crystal & symmetry & system & method & remark & γ_surf [J m⁻²] \\
\hline
FeZr3(100) slab & Cmcm, #63 & 6.5 Å thick film & r2SCAN+rVV10 & doubtful: it includes the strain energy of another functional's geometry & 2.05 \\
ZrHfO(11-20) slab & P3m1, #156 & 8.1 Å thick film & WC & doubtful: it includes the strain energy of another functional's geometry & 2.20 \\
Sn2RhCa(001) slab & Cmcm, #63 & 11.2 Å thick film & r²SCAN & - & 0.95 \\
Zn4CdS4Se(100) slab & I-4m2, #119 & 7.8 Å thick film & r²SCAN & - & 0.48 \\
Cu2MgSiS2Se2(110) slab & Fmm2, #42 & 11.0 Å thick film & BEEF-vdW & doubtful: it includes the strain energy of another functional's geometry & 0.64 \\
In6Cu3Co(11-20) slab & P3m1, #156 & 6.7 Å thick film & r²SCAN & - & 0.80 \\
PtLaGe3(100) slab & P2/m, #10 & 8.5 Å thick film & PET-MAD-S 1.6 (machine-learned potential) & - & 1.06 \\
Co2CuSrF8(010) slab & Cmmm, #65 & 7.2 Å thick film & r²SCAN & doubtful & 0.38 \\
Ni3Pt3Mo(0001) slab & P6_3/m, #176 & 6.4 Å thick film & SevenNet-l3i5 (machine-learned potential) & - & 1.82 \\
Ca2RuSi2 & C2/m & (010) surface, 8.5 Å film & r2SCAN+rVV10 & - & 1.44 \\
AlAg4Au5(110) slab & P4/mmm, #123 & 4.2 Å thick film & PET-MAD-S 1.6 (machine-learned potential) & - & 1.00 \\
Cs2RbFeF6 & Fm-3m & (110) surface, 13.0 Å film & HSE06 & - & 0.28 \\